Calculated properties

Pt in place of one Si atom 4.1 Å below the Si-terminated NbSi2(10-12) surface | rev-vdW-DF2 | signed vertical distance of Pt above the clean slab's top atoms -4.00 Å | Pt off-centering distance 0.13 Å | nearest-neighbor Pt–Si distance 2.51 Å | nearest-neighbor Pt–Nb distance 2.70 Å | QTAIM charge of Pt -1.25 e | maximum relaxation distance of any host atom 0.24 Å
Pt_Ni in NiSi2(111) (Si-terminated, site depth 3.8 Å) | rev-vdW-DF2 | signed vertical distance of Pt above the clean slab's top atoms -3.75 Å | Pt off-centering distance 0.06 Å | nearest-neighbor Pt–Si distance 2.46 Å | QTAIM charge of Pt -1.99 e | maximum relaxation distance of any host atom 0.20 Å
Pt in place of one Pd atom in the top plane of the Pd(111) surface | rev-vdW-DF2 | signed vertical distance of Pt above the clean slab's top atoms -0.05 Å | Pt off-centering distance 0.05 Å | nearest-neighbor Pt–Pd distance 2.74 Å | QTAIM charge of Pt -0.20 e | maximum relaxation distance of any host atom 0.02 Å
TiAl(110) (γ phase, Al termination) with Pt on one top-plane Al site, orientation given in four-atom-cell notation | rev-vdW-DF2 | signed vertical distance of Pt above the clean slab's top atoms -0.23 Å | Pt off-centering distance 0.23 Å | nearest-neighbor Pt–Al distance 2.54 Å | nearest-neighbor Pt–Ti distance 2.70 Å | QTAIM charge of Pt -1.97 e | maximum relaxation distance of any host atom 0.11 Å
single platinum atom substituted into the molybdenum lattice 2.5 Å beneath the (111) face | rev-vdW-DF2 | signed vertical distance of Pt above the clean slab's top atoms -2.52 Å | Pt off-centering distance 0.07 Å | nearest-neighbor Pt–Mo distance 2.67 Å | QTAIM charge of Pt -1.13 e | maximum relaxation distance of any host atom 0.14 Å